Simulation summary

We ran r2SCAN shifted to the HSE06 gap on PaGeO₄Br (space group C2/m, #12) and found that its refractive index at long wavelengths is 2.06, its electronic permittivity is 4.26, its refractive index at 589 nm is 2.15, its birefringence at long wavelengths is 0.189, its birefringence at 589 nm is 0.233 and its Abbe number is 16.

When Na3ErV2O8 (space group P21/c) is calculated with r2SCAN shifted to the HSE06 gap, the refractive index at long wavelengths is 1.86, the electronic permittivity is 3.45, the refractive index at 589 nm is 1.90, the birefringence at long wavelengths is 0.024, the birefringence at 589 nm is 0.026 and the Abbe number is 29.